First-principles data

## Nb3 P1 [I-42m, No. 121]
r2SCAN results
V/N: 16.5 A^3/atom

## TaVO5 [P21/m], -2% uniaxial strain along [100]
r2SCAN results
hole conductivity effective mass (directional harmonic mean): 2.329 m₀
strain energy per atom: 4.178 meV atom⁻¹
stress along the uniaxial loading direction (positive for tension): -6.231 GPa

## SnSiC2 [P-4m2]
MACE-MPA-0 (machine-learned potential) results
formation enthalpy: 0.29 eV per atom

## S8 Sn3 Ti1 [R-3m, No. 166], +2.25% biaxial strain in the (0001) plane
PBEsol results
strain perpendicular to the (0001) plane: -1.113 %